Simulation summary

formula, symmetry, system, theory, remark, largest spin moment on one atom [μB]
Mn3Lu2Sb3O14, "C2/m, #12", -, r²SCAN, -, 4.610
In3NiLa, "Pm-3m, #221", -, GGA-PBE, -, 0.000
CoTiF6, P4/mmm, P4/mmm order with 67% unlike pairs, LDA, -, 2.789
FeBi2ScO6, "R3, #146", -, GGA-PBEsol, -, 3.938
MoCrSr2O6, "Fm-3m, #225", -, GGA-PBEsol, "doubtful: differences from other cells or methods may come from unequal k-meshes, smearings or other settings", 1.875
FeBiLaScO6, "R3, #146", -, GGA-PBEsol, -, 3.932
TlNiKF6, "Imma, #74", -, PBE+U, -, 1.830
Ga3GdO6, "R3, #146", -, PBEsol+D3(BJ)+U, -, 6.851